First-principles data

Task: estimate the GGA-PBEsol result for ordered Ta₀.₂₅Nb₀.₇₅P (C2, no. 5).
Answer: formation energy from the elements -1.1 eV/atom

Task: estimate the LDA result for γ-GeTe (remark: doubtful).
Answer: formation energy from the elements -0.1 eV/atom
Experimentally, GeTe (R3m) has a formation enthalpy of -33.4 kJ/mol (298 K).